Calculated properties

O vacancy near the Al2O3/As-terminated GaAs(001) interface, d = 2.2 Å from interface 1 (upper As-terminated GaAs(001)/a-Al2O3 interface) into amorphous Al2O3, coordinated by 4 Al
functional: TASK
remark: one site in one model; a metastable level in HSE06; a nearby site is lower; a lower state of another sort isn't counted; includes a wider rearrangement of the stack; not converged with the cell's size; a lower structure may be missing; the same calculation in HSE06 missed its lab check
Fermi level position above the GaAs VBM where the stable charge state changes between +2 and +1: 0.46 eV